compound & space group & system & theory & calculated band gap [eV] & expt. \\
\hline
Sr2MoO5 & I4mm & - & HSE06 hybrid DFT & 4.80 & - \\
Al6In2N & Fm-3m & - & HSE06 hybrid DFT & 0.00 & - \\
fluorite-type SiO2 & - & - & HSE06 hybrid DFT & 3.61 & SiO2 (phase not stated): band gap = 9.0 eV (indirect) \\
Nb2Mo2AgCu3 intermetallic & P4mm & +1.6% biaxial strain in the (001) plane & DFT (PBEsol) & 0.00 & - \\